According to GGA-PBEsol, Rb₂MgH₄ (No. 139) (lattice fixed to that of Cs₂MgH₄) (remark: without LO-TO splitting) has a highest zone-center phonon frequency of 951 cm⁻¹.
At the DFT-LDA level, Ta2TiCo9 (P-3m1) (-3% biaxial strain in the (0001) plane) shows a calculated band gap of 0.00 eV.